Calculated properties

an extra Al atom in amorphous SiO2 of ordinary density, built by bond switching, charge +2, Fermi level at mid-gap, mean over cells' lowest sites / DD-PBE0 on r2SCAN geometries (remark: not checked against measurements; the glass is a bond-switching model) / solution energy referenced to the isolated Al atom -1.95 eV
molybdenum interstitial in amorphous hydrogenated silicon, 10 at.% hydrogen, charge +1, Fermi level at mid-gap, mean over cells' lowest sites / r2SCAN+rVV10 on r2SCAN geometries (remark: not checked against measurements; a learned potential made the glass; charge or spin leaves the guest in some cells; the glass settled further in some cells) / insertion energy relative to bulk Mo 0.57 eV / solution energy referenced to the isolated Mo atom -5.42 eV